DFT results

* ZrO2:(Ca,Nb) in the polar Pca2₁ phase, on 6.25% and 12.5% of cation sites respectively, 0 GPa, Zr26Nb4Ca2O64 quasirandom supercell, single configuration: r2SCAN+rVV10 effective coordination number of O 3.3, mean bond length of O 2.128 Å